S_Cu at the Al-terminated θ-CuAl<sub>2</sub>(001)/N-terminated WC-type TaN(0001) coincidence interface, areal solute density 1/1.08 nm⁻², commensurate 3:15 surface cells, θ = 15°, ε(TaN) = 0.1%, -3.7% by r²SCAN (remark: not checked against measurements; an idealized interface, with no sites tried inside the TaN; the conductor would break within itself first; the fracture surfaces are metastable) -> free-surface segregation energy from its most stable form, off the lattice sites beside an empty Cu site, in bulk CuAl2 (negative if bound) (solute on the CuAl2 fracture surface) -2.88 eV